## SbGaS₂Se (space group Cmc2₁)
rev-vdW-DF2 results
electron effective mass: 0.54 m₀

## C₆H₄BCl₃N₂Se (space group C2/m), under 1.5 GPa
rVV10 results
electron effective mass: 2.38 m₀

## Na₂ZnF₄ (space group I4/mmm)
BLYP results
electron effective mass: 0.53 m₀

## CdS (space group P3m1), on the lattice of HgS
r²SCAN results
electron effective mass: 0.15 m₀
measured: unstrained CdS (phase not stated): electron mass = 0.21 m_e (averaged effective mass)

## KZnCoH₆ (space group P312)
PBEsol results
electron effective mass: 1.27 m₀

## Mg₄SSe₂Te (space group Pmm2), under 2 GPa
PBEsol results
electron effective mass: 0.21 m₀

## tetragonal scheelite BiVO4 (space group I41/a), +1.6% biaxial strain in the (001) plane
WC results
electron effective mass: 1.08 m₀

## C₁₀H₁₀Cl₂N₂Pd (space group C2/m)
rVV10 results
electron effective mass: 2.09 m₀